Calculated properties

wurtzite SiGe (P6$_3$mc), ε_[1$\bar{1}$00] = -1.5%, uniaxial
functional: PW91
strain energy per atom: 2.321 meV atom⁻¹
uniaxial stress (+ tensile, − compressive): -2.217 GPa

InGa$_4$PSb$_4$ (R3m), +3% biaxial strain parallel to (10$\bar{1}$0), zero out-of-plane strain
functional: PET-OMat-S (machine-learned potential)
strain energy per atom: 16.64 meV atom⁻¹
⟨σ$_∥$⟩ (tension positive): 2.810 GPa

Na3OCl (Pm-3m), -2% biaxial strain in the (001) plane
functional: DFT-PBE
strain energy per atom: 3.848 meV atom⁻¹
⟨σ$_∥$⟩ (tension positive): -1.696 GPa

CaCd$_2$As$_2$ (P$\bar{3}$m1), biaxially strained by +3% in the (0001) plane
functional: WC
strain energy per atom: 15.92 meV atom⁻¹
⟨σ$_∥$⟩ (tension positive): 3.337 GPa

NaLiCr$_2$F$_8$ (Immm), biaxially strained by +2.4% in the (100) plane
functional: DFT-HSE06
remark: doubtful: it includes the strain energy of another functional's geometry
strain energy per atom: 2.692 meV atom⁻¹

GaAl$_2$N$_3$ (P$\bar{3}$m1), +2.4% biaxial strain parallel to (0001), zero out-of-plane strain
functional: DFT-PBE
strain energy per atom: 19.63 meV atom⁻¹
⟨σ$_∥$⟩ (tension positive): 14.18 GPa

Ga$_2$SbAs (P3m1), biaxially strained by +1% in the (0001) plane
functional: PET-MAD-S 1.6 (machine-learned potential)
strain energy per atom: 1.950 meV atom⁻¹
⟨σ$_∥$⟩ (tension positive): 1.223 GPa

thortveitite (scandium pyrosilicate), biaxially strained by -2% in the (001) plane
functional: DFT-PBE
strain energy per atom: 7.268 meV atom⁻¹
⟨σ$_∥$⟩ (tension positive): -4.782 GPa

forsterite (Mg2SiO4) (Pnma), +1.6% uniaxial strain along [100], other dimensions held
functional: SevenNet-0 (machine-learned potential)
strain energy per atom: 1.433 meV atom⁻¹
uniaxial stress (+ tensile, − compressive): 2.658 GPa

B$_2$CS (R3m), biaxially strained by -1.2% in the (11$\bar{2}$0) plane
functional: DFT-PBEsol
strain energy per atom: 3.390 meV atom⁻¹
⟨σ$_∥$⟩ (tension positive): -5.053 GPa

NbZr2O6 (Immm), -2.4% biaxial strain in the (001) plane, other dimensions held
functional: PET-MAD-S 1.6 (machine-learned potential)
strain energy per atom: 25.38 meV atom⁻¹
⟨σ$_∥$⟩ (tension positive): -16.59 GPa

BaPb$_2$Sn$_3$O$_9$ (P4/mmm), ε_[110] = +4.5%, uniaxial
functional: SevenNet-l3i5 (machine-learned potential)
strain energy per atom: 17.48 meV atom⁻¹
uniaxial stress (+ tensile, − compressive): 8.660 GPa